[ωB97M-V//ωB97X-D3(BJ)] H-atom loss on electron ionization of gaseous InH3 (products: InH2⁺ + H + 2 e⁻) (remark: not checked against measurements): thermochemical threshold energy at 0 K = 9.72 eV
[CCSD(T)//ωB97X-D3(BJ)] the gas-phase dissociative electron attachment e⁻ + SnClI2 → SnClI⁻ + I (remark: not checked against measurements): thermochemical threshold energy at 0 K = -0.93 eV
[PBE0-D3(BJ)//ωB97X-D3(BJ)] dissociative electron capture by gaseous GeFBr3 to give GeFBr2 + Br⁻ (remark: not checked against measurements): thermochemical threshold energy at 0 K = -0.13 eV
[B2GP-PLYP-D3(BJ)//ωB97X-D3(BJ)] gas-phase dissociative ionization e⁻ + GeMe3(OiPr) → GeMe2(OiPr)⁺ + CH3 + 2 e⁻ (remark: not checked against measurements): thermochemical threshold energy at 0 K = 9.48 eV
[ωB97M-V//ωB97X-D3(BJ)] gas-phase ion-pair formation e⁻ + ZrF4(thf) → ZrF4⁻ + THF⁺ + e⁻, thf: tetrahydrofuran (remark: not checked against measurements): thermochemical threshold energy at 0 K = 9.67 eV
[r2SCAN-D4//ωB97X-D3(BJ)] gas-phase ion-pair formation e⁻ + CoCl2(NCMe) → CoCl2⁻ + MeCN⁺ + e⁻, NCMe: acetonitrile (remark: not checked against measurements): thermochemical threshold energy at 0 K = 10.08 eV
[CCSD(T)//ωB97X-D3(BJ)] the gas-phase dissociative electron attachment e⁻ + ZrCl2Br → ZrClBr⁻ + Cl (remark: not checked against measurements; a ground state's spin is unsure): thermochemical threshold energy at 0 K = 3.64 eV
[r2SCAN-D4//ωB97X-D3(BJ)] the gas-phase dissociative electron attachment e⁻ + LaH(OMe)2 → LaH(OMe)⁻ + OCH3 (remark: not checked against measurements): thermochemical threshold energy at 0 K = 4.03 eV
[ωB97M-V//ωB97X-D3(BJ)] gas-phase dissociative ionization e⁻ + MoMe5 → MoMe4 + CH3⁺ + 2 e⁻ (remark: not checked against measurements): thermochemical threshold energy at 0 K = 10.96 eV
[ωB97M-V//ωB97X-D3(BJ)] reaction InF2(OH)(g) + e⁻ → InF2⁻(g) + OH(g) (remark: not checked against measurements): thermochemical threshold energy at 0 K = 0.23 eV
[B2GP-PLYP-D3(BJ)//ωB97X-D3(BJ)] gas-phase ion-pair formation e⁻ + Cu(acac)(CNMe) → Cu(CNMe)⁺ + acac⁻ + e⁻, CNMe: methyl isocyanide, acac: acetylacetonato (remark: not checked against measurements): thermochemical threshold energy at 0 K = 7.29 eV
[r2SCAN-D4//ωB97X-D3(BJ)] gas-phase dissociative ionization e⁻ + B(OiPr)3 → B(OiPr)2 + OiPr⁺ (rearranged) + 2 e⁻ (remark: not checked against measurements): thermochemical threshold energy at 0 K = 11.17 eV
[B2GP-PLYP-D3(BJ)//ωB97X-D3(BJ)] the gas-phase ion-pair formation e⁻ + SbF3 → SbF2⁺ + F⁻ + e⁻ (remark: not checked against measurements): thermochemical threshold energy at 0 K = 10.20 eV
[r2SCAN-D4//ωB97X-D3(BJ)] dipolar dissociation (DD) channel e + CoH2Cl → Cl⁻ + [CoH2]⁺ + e (gas phase, rearranged cation) (remark: not checked against measurements; a ground state's spin is unsure; a species has a lower, rearranged form): thermochemical threshold energy at 0 K = 6.82 eV
[B2GP-PLYP-D3(BJ)//ωB97X-D3(BJ)] gas-phase dissociative electron attachment e⁻ + TaEtCl4 → TaEtCl3 + Cl⁻ (remark: not checked against measurements): thermochemical threshold energy at 0 K = 0.45 eV
[PBE0-D3(BJ)//ωB97X-D3(BJ)] ionizing collision of an electron with a free MnOCl2 molecule producing MnCl2 + O⁺ + 2e (remark: not checked against measurements; the double hybrid and the other functionals disagree): thermochemical threshold energy at 0 K = 16.12 eV
[B2GP-PLYP-D3(BJ)//ωB97X-D3(BJ)] gas-phase ion-pair formation e⁻ + HfCl2(OtBu) → HfCl2⁻ + OtBu⁺ (rearranged) + e⁻ (remark: not checked against measurements): thermochemical threshold energy at 0 K = 10.02 eV
[ωB97M-V//ωB97X-D3(BJ)] dissociative electron capture by gaseous SiCl3I to give SiCl2I + Cl⁻ (remark: not checked against measurements): thermochemical threshold energy at 0 K = 1.02 eV
[r2SCAN-D4//ωB97X-D3(BJ)] gas-phase electron-impact dissociative ionization BiCl + e⁻ → Bi⁺ + Cl + 2e⁻ (remark: not checked against measurements; an atom's spin-orbit lowering may be too small): thermochemical threshold energy at 0 K = 10.64 eV
[B2GP-PLYP-D3(BJ)//ωB97X-D3(BJ)] gas-phase dissociative ionization e⁻ + FeCp(SiH3)(CO)2 → FeCp(SiH3)(CO) + CO⁺ + 2 e⁻ (remark: not checked against measurements; the double hybrid and the other functionals disagree; spin-contaminated): thermochemical threshold energy at 0 K = 17.11 eV
[B2GP-PLYP-D3(BJ)//ωB97X-D3(BJ)] the gas-phase ion-pair formation e⁻ + AlH2(NMe3) → AlH2⁻ + NMe3⁺ + e⁻ (remark: not checked against measurements): thermochemical threshold energy at 0 K = 7.96 eV
[CCSD(T)//ωB97X-D3(BJ)] I-atom loss on electron ionization of gaseous NOI (products: NO⁺ + I + 2 e⁻) (remark: not checked against measurements): thermochemical threshold energy at 0 K = 9.81 eV
[B2GP-PLYP-D3(BJ)//ωB97X-D3(BJ)] F-atom loss on electron ionization of gaseous ReF2 (products: ReF⁺ + F + 2 e⁻) (remark: not checked against measurements): thermochemical threshold energy at 0 K = 13.57 eV
[PBE0-D3(BJ)//ωB97X-D3(BJ)] electron-impact ion-pair formation from gas-phase Mg(SiH3)Cl giving Mg(SiH3)⁺ and Cl⁻ (remark: not checked against measurements): thermochemical threshold energy at 0 K = 7.75 eV